- Mg2BiN [R-3m], (11-20) surface, 9.9 Å film: r2SCAN theoretical E_gap 0.00 eV
- Rh3GeBi2 [#36], (100) surface, 11.6 Å film: rev-vdW-DF2 (remark: doubtful: it includes the strain energy of another functional's geometry) E_surf 0.82 J/m2
- BaAl2O4 (barium aluminum oxide) [#182], S replacing O (S_O) (5-fold site), 1 in 24: HSE06 ΔE_sub 3.21 eV
- Sc-Cu-Sn compound ScCu8Sn3 [#156], neutral Sn vacancy (V_Sn) (next to 12 Cu and 4 Sn), 36-atom cell: PBEsol DOS within ~0.4 eV of E_F 0.361 states/eV per atom